Simulation summary

crystal	symmetry	case	functional	result
Na2BiF6	P4_2/mnm	-	HSE06	calculated direct band gap 1.47 eV; calculated band gap including spin-orbit coupling 1.44 eV
Sc2TeS2	Immm	-	r2SCAN+rVV10	mean linear CTE at 300 K 8.7 ppm/K; mean CLTE, 300 K to 1000 K 9.4 ppm/K; mean linear CTE at 300 K (full QHA) 9.0 ppm/K; thermodynamic Gruneisen parameter (300 K) 0.92; thermal pressure slope α_V·K_T at 300 K 1.4 MPa/K; ZPE-induced relative change in equilibrium volume 0.47 % of volume
CrFe14Ir	Cmmm	-	r2SCAN	electric field gradient (EFG) V_zz at iridium nuclei 16.3 ×10²¹ V/m²; EFG asymmetry (Ir) 0.24
Ba6Pt2Au	P-31m	-	r2SCAN+rVV10	EFG asymmetry (Ba) 0.33; electric field gradient (EFG) V_zz at gold nuclei -1.44 ×10²¹ V/m²; EFG asymmetry (Au) 0.00
Sr2Pt3AuSi4	P-4m2	197Au Mössbauer spectroscopy	r2SCAN	quadrupole splitting ΔE_Q of Au 0.53 mm/s; electric field gradient (EFG) V_zz at gold nuclei 5.04 ×10²¹ V/m²; EFG asymmetry (Au) 0.00
Y2IrAu3Al4	P-4m2	-	r2SCAN	electric field gradient (EFG) V_zz at iridium nuclei -16.0 ×10²¹ V/m²; EFG asymmetry (Ir) 0.00; Ir quadrupolar coupling constant C_Q (absolute value) 316 MHz; highest NQR transition frequency for Ir 158 MHz
Ti3AuC	P21/m	197Au Mössbauer spectrum	r2SCAN	quadrupole splitting ΔE_Q of Au -2.13 mm/s; electric field gradient (EFG) V_zz at gold nuclei -19.3 ×10²¹ V/m²; EFG asymmetry (Au) 0.52
ZrFeAs2	P4/nmm	-	r2SCAN with spin–orbit coupling	magnetocrystalline anisotropy energy per unit volume -0.83 MJ/m³; MCA energy -0.35 meV per magnetic atom